DFT results

vacuum-separated Hf0.5Zr0.5O2 (111) slab containing 5 cation planes and constructed from the non-centrosymmetric orthorhombic structure (space group Pca2_1), polar axis c, Hf and Zr in alternate planes, at -1.5% biaxial strain, with 1 × (OH⁻ added on the positive face and H⁺ added on the negative face) per 44 Å² cell | one-shot HSE06 on r2SCAN+rVV10 orbitals and geometries (remark: this method missed its lab check; sensitive to the arrangement of H; the k-mesh can miss a band edge) | IP (bulk VBM, P⁺ surface) 7.70 eV | depth of the bulk valence band maximum below the vacuum level of the negative polar face 7.29 eV
polar o-HfO2 (010) (bulk Pmn2_1, free-standing slab, 6 cation layers), hkl relative to a 3.4 Å × 5.1 Å × 3.8 Å cell, unpassivated | one-shot HSE06 on r2SCAN+rVV10 orbitals and geometries (remark: this method missed its lab check; the k-mesh can miss a band edge) | mean bulk-based ionization potential (IP) of the top and bottom surfaces 9.23 eV